DFT results

PtPdTe<sub>3</sub>S (#8) by HSE06+D3(BJ) => volume per atom 21 Å³/atom
TiSi2-type TiGe<sub>2</sub>, -2% biaxial strain in the (100) plane by HSE06 => mean density of states in a window of roughly ±0.2 eV centred on E<sub>F</sub> 0.253 states/eV per atom, total energy per atom referenced to zero strain 13.30 meV per atom, average in-plane stress (tensile positive) -7.258 GPa
HfAuAl (F-43m) by HSE06 => theoretical bandgap energy 1.0 eV
SiGe (P63/mmc) by r²SCAN => mean density of states in a window of roughly ±0.2 eV centred on E<sub>F</sub> 0.342 states/eV per atom, average Fermi velocity 11.62 10⁵ m/s, energy relative to zinc blende 453.1 meV per atom
CsZnSbBrCl5 (P1) by PBEsol => E<sub>form</sub> -1.2 eV atom⁻¹
Ba4AsBr2Cl3 (Imm2, orthorhombic) by DD-r2SCANH => theoretical bandgap energy 3.3 eV
YLuPAsO<sub>8</sub> (#119) by PBEsol => bulk modulus B 146 GPa
ordered Zr<sub>0.5</sub>Ti<sub>0.5</sub>N (#123) by HSE06 (remark: doubtful: it includes the strain energy of another functional's geometry) => total-energy difference E − E_P-6m2 -47.87 meV per atom